Simulation summary

1. ZrOTe (space group No. 186): r2SCAN+D3(BJ) optical reflectance for 589 nm light 33.56 %, n(589 nm) 3.395, extinction coefficient at 589 nm 1.060, n(193 nm) 2.078, extinction coefficient at 193 nm 1.906
2. Sc2In2Sb3F3 (space group No. 5): DFT (r2SCAN) optical reflectance for 589 nm light 43.34 %, extinction coefficient at 589 nm 2.057, n(193 nm) 1.042, extinction coefficient at 193 nm 1.621
3. Cd2Hg2Se3Te (space group No. 156): DFT (PBEsol) optical reflectance for 589 nm light 29.04 %, n(589 nm) 3.183, extinction coefficient at 589 nm 0.666, n(193 nm) 1.709, extinction coefficient at 193 nm 2.010
4. Ga3Al2P4Sb (space group No. 160), -0.75% biaxial strain in the (11-20) plane: DFT (PBEsol) optical reflectance for 589 nm light 36.87 %, n(589 nm) 4.060, extinction coefficient at 589 nm 0.345, n(193 nm) 1.155, extinction coefficient at 193 nm 2.686